[r²SCAN] In3Mg2MnS8 [R-3m, rhombohedral], magnesium-site calcium (Ca_{Mg}), 1/4 substitution: a = 7.669 Å, cell length c = 18.40 Å, ⟨dNN⟩ (dopant site, 4-fold coordination) = 2.628 Å, per-atom volume change ΔV/V0 = 2.587 %
[MGGAC] Al2Np [Fd-3m, cubic], neptunium-site strontium (Sr_{Np}), doped with 25% strontium: electronic density of states near the Fermi level (within about 0.4 eV) = 0.468 states/eV per atom, spin polarization near EF = 9.16 %, net spin magnetization integrated over the cell = 12.99 μB, maximum local spin moment = 4.020 μB
[HSE12] (11-20)-oriented FrLuS2 surface [P6_3/mmc, hexagonal], 4.0 Å thick layer: valence band maximum below the vacuum level = 5.74 eV
[BEEF-vdW] NiCu6Zn [P4/mmm], neutral Ni-on-Zn antisite, 32-atom cell: electronic density of states near the Fermi level (within about 0.4 eV) = 0.357 states/eV per atom